Calculated properties

PBE+U gives CrS2O6 (No. 14) an E_form of -1.73 eV atom⁻¹.